Simulation summary

Compound, Space group, System, Method, Remark, Result
reaction Ru(Me-amd)2(CO)2* + H* → Ru(Me-amd)(CO)2* + HMe-amd* on Ru(0001) precovered with 5.0 H per nm², -, "1.59 nm² cell, HMe-amd: N,N'-dimethylacetamidine, Me-amd: N,N'-dimethylacetamidinate", optB88-vdW//rev-vdW-DF2, "the same calculation in rev-vdW-DF2 missed its lab check on clean surfaces' barriers; the barrier may be far too high, as the path may not begin at the reactant's lowest pose; the saddle has no imaginary mode on a rigid slab; the search may have missed a lower arrangement of the layer; the barrier may be too low, as DFT didn't follow the whole path; DFT didn't follow the whole path", activation barrier from reactants adsorbed at infinite separation 1.61 eV
"amorphous mixed oxide of indium, gallium and zinc in the atomic proportions 2:1:1", -, "H atom (neighbours Zn at 1.66 Å (which has 3 O), In at 1.82 Å (4 O); nearest O at 2.37 and 2.72 Å) at an O vacancy with one H 3.4 Å away (charge -1; as H on metal; the missing O was bonded to 3 In and 1 Zn; the metals nearest to the vacant site are Ga at 1.6 Å, In at 1.7 Å, In at 2.4 Å, Zn at 3.0 Å and In at 3.6 Å)", r2SCAN meta-GGA, "such values missed their lab check, which had only other elements; a learned potential made the glass; metals trap two of the electrons, and in HSE06 such forms are almost never as stable as charge +1", C_Q (e²qQ/h) of ²H 0.063 MHz; quadrupolar asymmetry 0.44
O vacancy with added SH near the a-SiO₂/a-InGaZnO₄ interface, -, distance from interface 1 into the amorphous InGaZnO₄: 0.8 Å, r2SCAN meta-GGA, one site in one model; a metastable level in HSE06; the glass itself may hold the carrier; the passivant doesn't stay bonded at the defect; includes a wider rearrangement of the stack; an unsure charge correction; the same calculation in HSE06 missed its lab check, +4/+3 CTL referenced to the VBM of amorphous InGaZnO₄ 0.39 eV; +3/+2 CTL referenced to the VBM of amorphous InGaZnO₄ 1.19 eV
an O vacancy near the interface of amorphous Al2O3 on β-Ga2O3(-201), -, "1.1 Å into the amorphous Al2O3 from interface 1, at a site bonded to 3 Al", TASK, one site in one model; not converged with the cell's size; a lower structure may be missing; the same calculation in HSE06 missed its lab check, ε(+2/0) above the β-Ga₂O₃ valence band maximum 3.05 eV
dimerized Si(100)-(2×1) with one NH₂ at the same end of every dimer in the row and one H at the opposite end, -, "etch step (*Si)2(*SiH)Si(NH2) + HBr(g) → (*Si)2(*SiH)SiBr + NH3(g) (HBr replacing NH2), lateral cell size: 1.18 nm²", r2SCAN+rVV10, not checked against measurements; a proton is already shared or passed in the adsorbed state, adsorption energy of the pre-reaction complex (negative if exothermic) -1.07 eV
diffusion of Mn along the Rh(111)–β-Si₃N₄(0001) coincidence boundary, -, "near-coincidence 25:3 cell, rotated through 30°, Si₃N₄ layer under 2% and 2% in-plane strain", r2SCAN meta-GGA, this method missed its lab check; an idealized interface, energy change on segregation from the lowest-energy site in bulk Rh (negative if energetically favourable) -0.41 eV
the reaction AlH(CH3)2* → Al(CH3)2* + H* on Al/Ni-terminated NiAl(110) precovered with 2.4 dmap per nm², -, "1.64 nm² cell, dmap: 1-dimethylamino-2-propoxide", harmonic transition-state theory on optB88-vdW//rev-vdW-DF2, "the same calculation in rev-vdW-DF2 missed its lab check on clean surfaces' barriers; the layer has a lower arrangement that the search missed; any barrier to entering the layer is left out; only an estimate, as no saddle converged", "log10(s_r) at 300 °C, with s_r the reactive sticking coefficient without blocking by the layer 0.0"
SnF4(001), -, "top Sn atom (originally bonded to 6 F) carrying 4 OH (the surface has 4 F fewer), 1.65 nm² cell", r2SCAN+rVV10, "a state is an ion pair, not a neutral adsorbed molecule", Sn Bader charge 2.74 e; net Bader charge of all ligands -2.48 e; outward displacement of the Sn atom 0.22 Å; residual coordination number of the Sn atom to the surface 0
atomic I adsorbed on Ni/Si-terminated NiSi(111) precovered with 1.9 dmap per nm², -, "1.54 nm² cell, dmap: 1-dimethylamino-2-propoxide", optB88-vdW//rev-vdW-DF2, the same calculation in rev-vdW-DF2 missed its lab check on clean surfaces; the layer has a lower arrangement that the search missed; the clean surface's cell may differ in width, weakening of adsorption relative to the clean surface (positive if weaker) -0.21 eV
CaMgSi₂O₆ glass, -, "reaction Mg-O + HF → Mg-F + H-O of one molecule with one Mg-O bond, at one 1.91 Å bond picked for a low product, with the attacked Mg bonded to 5 O, and the leaving O to 1 Si, 1 Mg and 1 Ca at angles of 98° and 123° to the bond, in the product", r2SCAN+rVV10, a learned potential made the glass; other bonds change too; the molecule falls apart with no barrier; the attacked bond doesn't fully break, Bader charge on the attacked Mg atom 1.70 e; net Bader charge on the departing O -1.52 e; Bader charge on the F atom of the molecule -0.86 e; net atomic charge of the transferred H from Bader analysis 0.68 e
cubic Sc₂O₃, "Ia3̄, cubic", "vacancy-assisted diffusion of substitutional Ca on Sc sites, path: the lowest for long-range travel, charge -4", r2SCAN meta-GGA, the pair may not be bound; a rival form or path lies close; not checked against measurements, "migration volume ΔV_m = ∂E_m/∂P 0.7 Å3; biaxial strain sensitivity of the activation energy for migration, (001) plane, tension positive, signed minimum over orientations -86 meV/%; strain derivative of the migration barrier for biaxial strain in the (001) plane (tensile positive), maximum over orientations 54 meV/%; min. dE_m/dε over orientations (uniaxial stress ∥ [110], tensile ε > 0) -58 meV/%; max. dE_m/dε over orientations (uniaxial stress ∥ [110], tensile ε > 0) 100 meV/%"
NbBr₅* on NbSi₂(101̄2) (Si-terminated) with 16.9 Nb per nm² pre-adsorbed, -, periodic surface cell of 1.53 square nanometres, rev-vdW-DF2, the surface itself rearranges; a bond is so stretched that an adsorbate may be little more than its pieces; the layer rearranges into a lower form than its reference; an adsorbed state may be short-lived; it may split as it lands; the layer is metastable, net adsorbate charge (Bader partitioning of the electron density) -1.63 e; adsorption-induced work function shift Δφ 0.91 eV; highest harmonic wavenumber of the adsorbate 246 1/cm
C on Si's site with added H near the interface of SiO2 on the polar faces of 4H-SiC, -, "1.4 Å into the 4H-SiC from interface 2, the C face, (000-1), of 4H-SiC against SiO2", TASK, one site in one model; includes a wider rearrangement of the stack; its depth differs with its charge; the same calculation in HSE06 missed its lab check, "E_t − E_v (+3/+1), 4H-SiC 0.03 eV"
gas-phase dissociative ionization e⁻ + SeCl(OtBu) → SeCl⁺ + OtBu + 2 e⁻, -, -, ωB97M-V//ωB97X-D3(BJ), not checked against measurements, thermochemical threshold at 0 K 11.69 eV
"amorphous mixed oxide of indium, gallium and zinc in the atomic proportions 1:2:1", -, "O atom (bonded to 1 In and 2 Ga; 2.57 Å from the defect) at interstitial H (charge -1; as H on metal; nearest metals Zn at 1.6 Å, Ga at 1.9 Å, Ga at 3.0 Å, Ga at 3.1 Å and Ga at 3.2 Å)", HSE06 on r2SCAN geometries, such values missed their lab check; a learned potential made the glass; usually not the lowest form at this charge, ¹⁷O quadrupolar coupling constant C_Q 6.64 MHz
amorphous In-Ga oxide (In:Ga = 3:1), -, "O atom (bonded to 2 In and 2 Ga; 2.70 Å from the defect) at interstitial H (charge -1; as H on metal; nearest metals Ga at 1.6 Å, Ga at 2.9 Å, In at 2.9 Å, In at 3.0 Å and Ga at 3.2 Å)", r2SCAN meta-GGA, such values missed their lab check; a learned potential made the glass; usually not the lowest form at this charge, ¹⁷O quadrupolar coupling constant C_Q -2.91 MHz; quadrupolar asymmetry 0.76
amorphous In-Ga-Zn oxide (In:Ga:Zn = 3:2:1), -, "O atom (bonded to 2 In and 1 Ga; 3.08 Å from the defect) at interstitial H (charge +1; as a hydroxyl; nearest metals Ga at 2.5 Å, In at 2.6 Å, In at 2.7 Å, In at 2.8 Å and In at 2.8 Å)", LAK on r2SCAN geometries, such values missed their lab check; a learned potential made the glass, ¹⁷O quadrupolar coupling constant C_Q 4.27 MHz
amorphous In-Ga oxide (In:Ga = 1:2), -, "O atom (bonded to 1 In and 2 Ga; 3.60 Å from the defect) at an O vacancy holding one H (charge -1; as H on metal; the missing O was bonded to 1 In and 2 Ga; nearest metals Ga at 1.5 Å, In at 1.6 Å, Ga at 2.3 Å, Ga at 3.3 Å and In at 3.4 Å)", r2SCAN meta-GGA, "not checked against measurements; a learned potential made the glass; metals trap two of the electrons, and in HSE06 such forms are almost never as stable as charge +1; without the cell's charged background, about 0.2 eV higher per unit of positive charge; with the core hole its sign may differ", "initial-state contribution to the O 1s binding energy shift from the average over O atoms in the defect-free film 0.00 eV; O 1s binding energy shift without final-state effects, relative to the same atom in the absence of the defect -0.04 eV"
hydroxyl-covered (0001) plane of α-phase Al₂O₃ with 15.3 × 10¹⁴ bridging OH groups per cm², -, "ordered monolayer of the aminosilane C10H16F9NSi (O-H* + R-SiMe2(NMe2) → O-SiMe2R* + HNMe2, R = 1H,1H,2H,2H-perfluorohexyl), areal density 2.04 nm⁻², 2-molecule supercell", r2SCAN+rVV10 on rev-vdW-DF2 geometries, not checked against measurements, SAM formation energy per molecule vs the unfunctionalized surface and gas-phase precursor (negative if exothermic) -0.81 eV
c-In₂O₃, -, "point defect Li_In, C2 In site, +1 charge, spin-polarized with 1 unpaired electron(s), phonon–carrier scattering neglected, defect density 1e20 cm⁻³", HSE06 (partly with r2SCAN force constants) + T-matrix and Boltzmann transport, "the same calculation in r2SCAN missed its lab check on dopants that give free carriers; leaves out scattering by the defect's spin or reorientation; rough, as an atom is too loosely held to be harmonic", lattice thermal conductivity κ_L at 300 K in the mass-only approximation for defect scattering 12.2 W m⁻¹ K⁻¹
the aqueous cleavage of the Ge-O bond of Ge(OH)3-OGe(OH)3 (a cluster model of GeO2) by H3PO4, -, "1 further explicit water, etchant at 1 mol/L, associative path", PBE0-D3(BJ)/SMD//B3LYP-D4, this method missed its lab check, Gibbs energy of activation at 25 °C taken as the largest increase from the reactants or any preceding minimum 46.3 kJ mol⁻¹; decadic logarithm of the Eyring–Polanyi rate per bond in s⁻¹ at 25 °C with etchant at 1 mol dm⁻³ 4.7
ZnO, -, "Liᵢ-N_O, charge 0, Cs symmetry, local vibrational mode: the 5th highest of 6, mostly of atoms other than the defect's N and Li, in a phonon gap", r2SCAN meta-GGA, "its lab check passed, but had no case like this", harmonic isotopic shift on replacing ¹⁶O with ¹⁸O at a site 1.91 Å from the defect's Li -15.5 1/cm
wurtzite GaN, P63mc, "Mg on Ga's site next to Mn on Ga's site, charge +1, spin 1, about Cs symmetry", HSE06 hybrid DFT, -, sum of Ga atomic spin populations 0.10 electrons; sum of Mg atomic spin populations 0.00 electrons; sum of Mn atomic spin populations 2.21 electrons; sum of N atomic spin populations -0.31 electrons
cleavage of Al(CH₃)ClI* into Al(CH₃)Cl* and I* on Al/Cu-terminated η2-CuAl(001) (setting with b shortest and a longest), -, -, RPBE//rev-vdW-DF2, -, "forward barrier E_a,fwd, referenced to the adsorbed reactant 0.53 eV; TS energy vs. gas-phase reactant -0.74 eV"